crystal & symmetry & case & method & remark & result \\
\hline
TiNbVIr & - & (110)-oriented film, about 13 Å thick, with Pt for the outermost Ir & optB88-vdW & - & mean density of states in a window of roughly ±0.2 eV centred on E$_F$ 0.842 states/eV per atom \\
LaScPt2Zn & I-4m2 & (100) surface, 8.1 Å film & hybrid DFT (HSE06) & doubtful: it includes the strain energy of another functional's geometry & surface energy per unit area 1.19 J/m2 \\
1T-TiSSe & P3m1 & sheet, 2 layers & rev-vdW-DF2 & - & calculated E$_{gap}$ 0.00 eV \\
Mg$_2$YCu$_2$Ge$_2$(11$\bar{2}$0) slab & R$\bar{3}$m & 4.2 Å film & DFT (r2SCAN) & - & surface energy per unit area 0.97 J/m2 \\